Simulation summary

PBE predicts that a sheet of VTe2 has a maximum spin magnetic moment on a single atom of 0.980 μB.
LDA gives a 2D sheet of BiSbS$_{3}$ (2L, θ = 180°, S atop S) an electron affinity (EA) of 5.4 eV.
HSE06 predicts that a 2D form of As1 Br1 Cd2 (remark: doubtful) has an E$_{vac}$ − E$_{VBM}$ of 4.9 eV.
r²SCAN predicts that CsRbBr$_{2}$ (cesium rubidium bromide) [P4/mmm] (1:1 superlattice) (remark: doubtful) has a directional harmonic mean hole mass ⟨1/m$_{h}$*⟩⁻¹ of 1.298 m_0.
r²SCAN gives a sheet of ZrTe2 (two layers, turned 180°, Te over Te) a density of states within about 0.2 eV of the Fermi energy of 0.252 states/eV per atom.
PBE predicts that MoB4 [Immm] (remark: doubtful: it includes the strain energy of another functional's geometry) has an E$_{f}$ of -0.2 eV atom⁻¹.
PBEsol gives ScAlN$_{2}$ (scandium aluminum nitride) [P4/mmm] an E$_{f}$ of -1.5 eV atom⁻¹.
optB88-vdW predicts that LaPd$_{2}$GaSb (lanthanum palladium gallium antimonide) [P4/nmm] (1:1 superlattice) has an average volume per atom of 22 Å3/atom.
rSCAN predicts that the Sr-Mg-Bi compound SrMg$_{2}$Bi$_{2}$ [P$\bar{3}$m1] (remark: doubtful: it includes the strain energy of another functional's geometry) has an E$_{f}$ of -0.8 eV atom⁻¹.
r²SCAN+D3(BJ)-ATM gives a 2D sheet of Y$_{2}$Te$_{2}$Se (parallel-stacked bilayer, Te on top of Te) an E$_{vac}$ − E$_{VBM}$ of 6.2 eV.
PBEsol predicts that VCoCuAl [P4mm] (remark: doubtful) has an average volume per atom of 12 Å3/atom.
r²SCAN gives AgAuCu2Sn2 [P4/mmm] (2 + 2 superlattice) an average volume per atom of 18 Å3/atom.
PBEsol gives rock-salt calcium monotelluride [Fm$\bar{3}$m] an average electron effective mass of 0.34 m_0.
Experimentally, HfN (Fm-3m) has a formation enthalpy of -88.2 kcal/mol (B1, 298 K). SevenNet-l3i5 (machine-learned potential) gives delta-hafnium mononitride an E$_{f}$ of -1.8 eV atom⁻¹.
PBE+D3(BJ) predicts that ZrTiSe$_{2}$S$_{2}$ [P3m1] (4:4 superlattice) has an average volume per atom of 21 Å3/atom.
PBEsol predicts that Li$_{2}$TaNbO$_{6}$ (lithium tantalum niobium oxide) [R3] (2:2 superlattice) has a directional harmonic mean hole mass ⟨1/m$_{h}$*⟩⁻¹ of 2.148 m_0.